interstitial H near the SiO2/4H-SiC interfaces on both polar faces, 1.6 Å into the amorphous SiO2 from interface 1, the Si face, (0001), of 4H-SiC against SiO2, bonded to 1 O at charge +1, bonded to 1 Si at charge -1 / HISS (remark: one site in one model; shallow levels aren't counted; its depth differs with its charge) / equilibrium charge state for E_F = E_VBM of 4H-SiC: 1 e / stable charge state at the CBM of 4H-SiC: -1 e